compound  system  method  remark  areal density of N(film)–Al(electrode) contacts [per nm²]  min. contact length (film N to electrode Al) [angstrom]  average contact length d_avg from nitrogen in the film to aluminum in the electrode [angstrom]  areal density of Ga(film)–Al(electrode) contacts [per nm²]  min. contact length (film Ga to electrode Al) [angstrom]  average contact length d_avg from gallium in the film to aluminum in the electrode [angstrom]
shorted parallel-plate capacitor made of (0001)-oriented WZ Ga0.67Sc0.33N and (001)-oriented, aluminum-terminated RhAl electrodes  8 cation planes thick, ordered alloy with zigzag chains of the rarer cation, CsCl-type RhAl strained to fit the film, abrupt single-domain model, at the interface that the polarization points away from  r²SCAN+rVV10  not checked against measurements  10.6  1.88  1.93  4.7  2.87  2.89